Task: estimate the r²SCAN+rVV10 result for Zn grown pseudomorphically on Pd(111) (θ = 3 ML) (remark: the program warned about an electronic state; the slab's magnetism may be an artefact).
Answer: electron work function 4.54 eV, nearest-neighbor distance from the first layer to substrate Pd 2.57 angstrom, first-layer Bader charge per atom 0.23 e and top-layer spin magnetic moment per atom (Hirshfeld, absolute value) 0.01 μ_B

Q: What does RPBE on rescaled r²SCAN geometries give for a freestanding [0001]-oriented nanowire, 0.96 nm in diameter, of Pd2Si in #189 (18 atoms per unit cell, composition Pd12Si6) (remark: this method missed its lab check on elements' work functions)?
A: The Φ is 4.32 eV.